| Compound | Symmetry | Theory | Remark | Result | measured |
|---|---|---|---|---|---|
| rhombohedral ZrMoCSi | R3m, rhombohedral | PET-MAD-S 1.6 (machine-learned potential) | - | Hill-averaged shear modulus GH 93.43 GPa; Young's modulus (Voigt–Reuss–Hill average) 240.4 GPa; elastic constant C11 291.9 GPa; elastic constant C12 124.2 GPa; elastic constant C13 131.3 GPa; elastic constant C33 337.9 GPa | - |
| tetragonal W6PdZn | P4/mmm, tetragonal | PET-OMAD-S (machine-learned potential) | - | Hill-averaged shear modulus GH 81.09 GPa; Young's modulus (Voigt–Reuss–Hill average) 222.2 GPa; elastic constant C11 329.0 GPa; elastic constant C12 253.3 GPa; elastic constant C13 273.2 GPa; elastic constant C33 312.8 GPa | - |
| P3Se2S | P-3m1 | PET-MAD-S 1.6 (machine-learned potential) | - | Hill-averaged shear modulus GH 22.46 GPa; Young's modulus (Voigt–Reuss–Hill average) 61.94 GPa; elastic constant C11 121.5 GPa; elastic constant C12 66.19 GPa; elastic constant C13 73.84 GPa; elastic constant C33 97.61 GPa | - |
| tetragonal HfZrNi6B | P4mm, tetragonal | SevenNet-0 (machine-learned potential) | - | Hill-averaged shear modulus GH 46.37 GPa; Young's modulus (Voigt–Reuss–Hill average) 129.0 GPa; elastic constant C11 252.2 GPa; elastic constant C12 167.3 GPa; elastic constant C13 174.8 GPa; elastic constant C33 229.7 GPa | - |
| tetragonal ordered Ga0.5In0.5N | P4/mmm, tetragonal | DFT-PBEsol | - | Hill-averaged shear modulus GH 112.9 GPa; Young's modulus (Voigt–Reuss–Hill average) 282.5 GPa; elastic constant C11 359.4 GPa; elastic constant C12 70.83 GPa; elastic constant C13 134.7 GPa; elastic constant C33 300.7 GPa | - |
| B3 aluminum antimonide | - | PET-OMat-S (machine-learned potential) | - | Hill-averaged shear modulus GH 28.23 GPa; Young's modulus (Voigt–Reuss–Hill average) 71.11 GPa; ΔE relative to the WZ phase -3.62 meV atom⁻¹ | shear modulus = 32.5 GPa (isotropic average), Young's modulus = 83 GPa (polycrystal, 298 K) |
| L10 platinum manganese | - | PET-OMat-S (machine-learned potential) | not the ground state | Hill-averaged shear modulus GH 67.77 GPa; Young's modulus (Voigt–Reuss–Hill average) 175.3 GPa; elastic constant C11 234.2 GPa; elastic constant C12 53.94 GPa; elastic constant C13 124.5 GPa; elastic constant C33 212.1 GPa | - |
| B2 IrAl | - | PET-MAD-S 1.6 (machine-learned potential) | - | Hill-averaged shear modulus GH 117.8 GPa; Young's modulus (Voigt–Reuss–Hill average) 296.0 GPa; elastic constant C11 332.1 GPa; elastic constant C12 136.9 GPa; elastic constant C44 133.7 GPa | - |
| GeSSe | P3m1 | DFT (LDA) | - | Hill-averaged shear modulus GH 20.76 GPa; Young's modulus (Voigt–Reuss–Hill average) 53.77 GPa; elastic constant C11 128.4 GPa; elastic constant C12 62.10 GPa; elastic constant C13 19.06 GPa; elastic constant C33 35.73 GPa | - |
| rhombohedral tungsten dioxide | R3m, rhombohedral | rev-vdW-DF2 | - | Hill-averaged shear modulus GH 62.86 GPa; Young's modulus (Voigt–Reuss–Hill average) 158.2 GPa; elastic constant C11 527.9 GPa; elastic constant C12 174.7 GPa; elastic constant C13 13.03 GPa | - |
| monoclinic HfNb2CN2 | C2/m, monoclinic | PET-OMat-S (machine-learned potential) | - | Hill-averaged shear modulus GH 144.7 GPa; Young's modulus (Voigt–Reuss–Hill average) 367.3 GPa; highest Γ-point phonon frequency of the simulation cell 666.8 cm^-1; total energy with respect to the Immm-ordered phase -16.48 meV atom⁻¹ | - |
| trigonal TiSiC2 | P3m1, trigonal | PET-OMat-S (machine-learned potential) | - | Hill-averaged shear modulus GH 79.95 GPa; Young's modulus (Voigt–Reuss–Hill average) 208.1 GPa; elastic constant C11 318.7 GPa; elastic constant C12 101.1 GPa; elastic constant C13 98.04 GPa; elastic constant C33 342.9 GPa | - |
| Ba2ScNbO6 | P4/mmm | DFT-PBEsol | - | Hill-averaged shear modulus GH 97.08 GPa; Young's modulus (Voigt–Reuss–Hill average) 241.1 GPa; elastic constant C11 316.6 GPa; elastic constant C12 88.64 GPa; elastic constant C13 81.48 GPa | - |
| Fe3CoNi2B6 | Amm2 | MACE-MPA-0 (machine-learned potential) | - | Hill-averaged shear modulus GH 135.6 GPa; Young's modulus (Voigt–Reuss–Hill average) 343.1 GPa | - |
| monoclinic Ga4AlAsPSb3 | Cm, monoclinic | PET-MAD-S 1.6+D3(BJ) (machine-learned potential) | - | Hill-averaged shear modulus GH 35.81 GPa; Young's modulus (Voigt–Reuss–Hill average) 89.57 GPa; Voigt-Reuss-Hill Poisson ratio ν_VRH 0.251; calculated Vickers hardness (empirical relation) 5.408 GPa; longitudinal wave velocity of the polycrystalline aggregate 4.598 km s⁻¹; vt (polycrystal) 2.653 km s⁻¹ | - |
| rhombohedral NaCuTaNbO6 | R3, rhombohedral | SevenNet-l3i5 (machine-learned potential) | - | Hill-averaged shear modulus GH 50.22 GPa; Young's modulus (Voigt–Reuss–Hill average) 135.8 GPa; elastic constant C11 241.1 GPa; elastic constant C12 132.7 GPa; elastic constant C13 110.6 GPa; elastic constant C33 199.0 GPa | - |